Crystal & Theory & net change in energy since the start [eV] \\
\hline
Si: silicon with 1 B added and 2 Si removed, structure 3ec260 & PBEsol & -2.93 \\